Computed values

tetragonal Co2AlSi2 (No. 116)
functional: r²SCAN, with independent particles
k_film(193 nm): 2.96
thin-film refractive index (n) at λ = 193 nm: 1.63
layer thickness d (OD = 3, λ = 193 nm): 36 nm

tetragonal Ba3Ga2Ge4 (No. 141)
functional: DFT (r2SCAN)
volume per atom: 28.1 Å3/atom

delafossite YCuO2 (No. 166)
functional: DFT (r2SCAN)
lattice thermal conductivity along the most conductive direction at room temperature (r2SCAN): 24.83 W m⁻¹ K⁻¹

orthorhombic TiNF (No. 31), nonmagnetic calculation
functional: DFT (r2SCAN)
crystallographic density Dx: 3.93 g/cm^3
cohesive energy per atom: 5.87 eV atom⁻¹

orthorhombic AlWO4 (No. 65)
functional: r²SCAN+U
total magnetic moment per atom: 0.00 μB per atom

cubic Eu2FeH6 (No. 225)
functional: DFT (r2SCAN)
shear modulus: 36 GPa
E-modulus: 90 GPa

Be2NiO3 (P42/mmc), temperature: 300
functional: hybrid DFT (HSE06)
lattice thermal conductivity (LTC) along the highest-LTC direction, HSE06-BTE, 300 K: 167.51 W m⁻¹ K⁻¹
isotopically pure mean κL at room temperature (HSE06, BTE): 142.15 W m⁻¹ K⁻¹
proportion of heat-carrying phonon scattering due to 4-phonon interactions at room temperature (Peierls-Boltzmann equation, HSE06 hybrid functional): 2.5 %
phonon mean free path at 50% cumulative lattice thermal conductivity at room temperature (BTE, HSE06): 85.1 nm
phonon thermal conductivity along a at room temperature from the BTE with HSE06 force constants: 167.51 W m⁻¹ K⁻¹
κ_lat along the b axis at room temperature from the phonon Boltzmann equation in HSE06: 167.51 W m⁻¹ K⁻¹

hexagonal ScHfInN (No. 187)
functional: DFT (r2SCAN)
line resistivity at 8 nm linewidth and 300 K (square cross-section, r2SCAN): 17.3 micro-ohm cm

tetragonal LiLuF4 (No. 125)
functional: DFT (r2SCAN)
high-frequency relative permittivity: 2.30
wavenumber of the lowest optical phonon at the Γ point: 98 cm^-1
highest Γ-point phonon frequency including LO–TO splitting: 599 cm^-1

Na3Li2BaNbNiAs4 (P1)
functional: DFT (r2SCAN)
volume per atom: 21.9 Å3/atom

cubic K6MgCl8 (No. 225)
functional: DD-RSH-CAM
computed band-gap energy: 9.00 eV

MgHf3B8 (P6/mmm), spin-orbit: if heavy
functional: the bands' velocities (r²SCAN, with PBEsol's spin-orbit correction)
r²SCAN intraband plasma frequency with spin-orbit coupling correction, if any: 2.92 eV

monoclinic MgB2O4 (No. 4)
functional: DFT (r2SCAN)
volume per atom: 8.0 Å3/atom

hexagonal CrN(11-22) slab (No. 187)
functional: DFT (r2SCAN)
E_surf: 1.65 J/m²

cubic NiCo2Te4 (No. 227), spin-orbit: if heavy
functional: Ziman's formula (on r²SCAN's electron-phonon coupling, with PBEsol's spin-orbit correction)
relative increase in electron-phonon resistivity with temperature at room temperature in r²SCAN (spin-orbit correction included, if any): 0.365 % per K

monoclinic CsHgGaSe3 (No. 15)
functional: hybrid DFT (HSE06)
computed band-gap energy: 2.02 eV